DFT results

clean (111) facet of Cu, reaction [C6H6N]* + Hf(OiPr)4 → OiPr* + [C6H6N]Hf(OiPr)3 (Hf(OiPr)4 = tetraisopropoxohafnium) at a full inhibitor layer of aniline (bound by aniline → C6H6N* + ½ H2; 5.4 per nm²), supercell area of 1.48 nm²
functional: r2SCAN+rVV10
remark: a surface atom is drawn up, over an unknown barrier; an inhibitor lifts off the surface, over an unknown barrier; an unconfirmed saddle
Bader charge of the reacting Cu atom at the transition state: 0.58 e
Bader charge of the reacting N atom at the transition state: -1.29 e
Bader charge of the reacting Hf atom at the transition state: 2.56 e
Bader charge of the reacting O atom at the transition state: -1.17 e